Calculated properties

## gas-phase dissociative electron attachment e⁻ + tBuSH → tBu + SH⁻, parent molecule: tert-butanethiol
ωB97M-V//ωB97X-D3(BJ) results
remark: not checked against measurements
thermochemical threshold energy at 0 K: 0.78 eV